With DFT (LDA), we obtain for trigonal In2AlSb3 (P3m1) a Debye temperature from elastic constants of 226.9 K. With SevenNet-l3i5 (machine-learned potential), we obtain for monoclinic MnZn2O3 (Cm) a Debye temperature from elastic constants of 340.3 K. With DFT-PBE, we obtain for cubic TaCo3 (Pm-3m) (on the lattice of TaRu3) a Debye temperature from elastic constants of 301.8 K. Calculations on trigonal MoWCO (P3m1) with DFT-PBE yield a Debye temperature from elastic constants of 392.4 K. Calculations on monoclinic Ga4Al3As7 (Cm) (Cm order with 48% unlike pairs) with MACE-MPA-0 (machine-learned potential) yield a Debye temperature from elastic constants of 321.3 K. With MACE-MPA-0 (machine-learned potential), we obtain for γ-Y2Si2O7 a Debye temperature from elastic constants of 549.0 K. Calculations on orthorhombic Ga4As3Sb (Amm2) with GFN1-xTB (tight binding) yield a Debye temperature from elastic constants of 256.4 K. Calculations on half-Heusler HfNiPb with DFT-PBEsol yield a Debye temperature from elastic constants of 295.8 K. Calculations on trigonal Zn2SeTe (P3m1) with Stillinger-Weber (force field) yield a Debye temperature from elastic constants of 276.6 K. With DFT-PBE, we obtain for tetragonal Cd2TeS (P4/mmm) a Debye temperature from elastic constants of 232.0 K. With MACE-MPA-0 (machine-learned potential), we obtain for hexagonal-diamond Ge (P63/mmc) (started as lonsdaleite) a Debye temperature from elastic constants of 349.2 K. Measurements on Ge (Fd-3m) find a Debye temperature of 375 K (0 K, from elastic constants). Calculations on tetragonal TaNbC2 (P4/mmm) with DFT-r2SCAN yield a Debye temperature from elastic constants of 636.1 K. With PET-MAD-S 1.6 (machine-learned potential), we obtain for cubic Al (Fm-3m) a Debye temperature from elastic constants of 442.5 K. In the lab, Al (Fm-3m) shows a Debye temperature of 420 K (approximate value). Calculations on In2GaN2As (Imm2) with DFT-PBEsol (remark: doubtful) yield a Debye temperature from elastic constants of 350.1 K. Calculations on zinc-blende HgTe with DFT-PBEsol yield a Debye temperature from elastic constants of 138.3 K. Measurements on it find a Debye temperature of 142 K (zinc blende, from elastic constants). With DFT-r2SCAN, we obtain for tetragonal In2PAs (P-4m2) a Debye temperature from elastic constants of 273.6 K. With DFT-PBE, we obtain for D022 TaAl3 (I4/mmm) a Debye temperature from elastic constants of 508.8 K. With DFT-PBE, we obtain for LaLuO3 (P63/mmc) a Debye temperature from elastic constants of 372.5 K. Calculations on CdSnAs2 (P-4m2) with PBE+D3(BJ) yield a Debye temperature from elastic constants of 211.0 K. When CdSnAs2 (I-42d) is measured, the Debye temperature is 223 K (from elastic constants). Calculations on tetragonal BeCdSi2P4 (I-4) with DFT-PBE yield a Debye temperature from elastic constants of 491.6 K. Calculations on δ-WN (P-6m2) with DFT-r2SCAN yield a Debye temperature from elastic constants of 514.9 K. Calculations on rhombohedral Sc2GaAl2N5 (R-3m) with DFT-PBEsol yield a Debye temperature from elastic constants of 890.3 K. Calculations on BeCdSSe (R3m) with DFT-PBEsol yield a Debye temperature from elastic constants of 294.4 K. With DFT-r2SCAN, we obtain for In2GaAlO6 (P-6m2) a Debye temperature from elastic constants of 563.5 K.